WC run on Rb₂CaBr₄ (C2/m, No. 12), Te_{Br} (next to 2 Ca), 1 in every 20 substituted finished: net spin moment of the cell = 1 μB, largest spin moment on one atom = 0.822 μB
GGA-PBEsol run on Sc₆Zn₅Si (Cmmm, No. 65), (010) surface plane, 14.0 Å thick film finished: surface energy = 1.5 J/m2
GGA-PBEsol run on RuNiCuAl₃ (P3m1, No. 156) finished: density of states within about 0.4 eV of the Fermi level = 0.454 states/eV per atom
GGA-PBEsol run on Sc5GeTe5 (P-1), Se substituting for Te (site 3 of 3), 1 in 15 finished: substitution energy = -0.7 eV
AM05 run on Sr₂Sn₂SeS₃ (Cm, No. 8) (remark: doubtful: it includes the strain energy of another functional's geometry) finished: energy of formation = -1.4 eV/atom
AM05 run on RuCo₂Ni₂ (C2/m, No. 12), (100) surface plane, 3.6 Å thick film finished: density of states within about 0.2 eV of the Fermi level = 1.563 states/eV per atom, spin polarisation near the Fermi level = -49.17 %, largest spin moment on one atom = 1.618 μB
r2SCAN meta-GGA run on MgSc₄Ag₅ (P4/mmm, No. 123), Hf_{Sc} (site 2 of 2), 1 in every 16 substituted finished: substitution energy = 0.9 eV
GGA-PBEsol run on SrAg₂Te₂ (P3̄m1, No. 164), V_{Te}[0], 45 atoms per supercell finished: mean outward shift of the defect site's first shell of neighbours = -0.750 Å, largest shift of a host atom = 1.025 Å
r2SCAN meta-GGA run on hexagonal Mn3Ge (P63/mmc), Sc substituting for Mn, 1 in 18 finished: density of states within about 0.4 eV of the Fermi level = 0.783 states/eV per atom, spin polarisation near the Fermi level = -30.55 %, net spin moment of the cell = 54.26 μB, largest spin moment on one atom = 3.442 μB
HSE06 hybrid DFT run on GaAlB2As4 (Amm2), Si substituting for Al, 1 in 4 (remark: doubtful: the k-mesh, or the interpolation on it, may be too coarse) finished: calculated widest gap near the Fermi level = 1.181 eV
r2SCAN+rVV10 run on Hf3TaNi2 (Fmm2) (remark: doubtful: it includes the strain energy of another functional's geometry) finished: energy of formation = -0.3 eV/atom
HSE06 hybrid DFT run on In₃P₂As (Pmn2₁, No. 31), (100) surface plane, 6.3 Å thick film finished: mean distance to the nearest neighbour = 2.549 Å, distance between the film's outermost nuclei = 4.831 Å, shortest distance between two atoms = 2.514 Å
rVV10 run on 6R-TaSe2 (R3m), Sn substituting for Se (site 4 of 4), 25% Sn finished: density of states within about 0.4 eV of the Fermi level = 0.534 states/eV per atom
GGA-PBEsol run on Ti₃PdAl₂ (Cmmm, No. 65), (100) surface plane, 3.8 Å thick film finished: density of states within about 0.2 eV of the Fermi level = 1.939 states/eV per atom
r2SCAN meta-GGA run on MnCoPtZn (F4̄3m, No. 216), V_{Zn}[0], 32 atoms per supercell finished: mean outward shift of the defect site's first shell of neighbours = -0.055 Å, largest shift of a host atom = 0.075 Å
vdW-DF-cx run on CsAg₃F₆ (P1, No. 1), Hg_{Ag} (site 1 of 3), 1 in every 9 substituted (remark: doubtful: it includes the strain energy of another functional's geometry) finished: substitution energy = -0.8 eV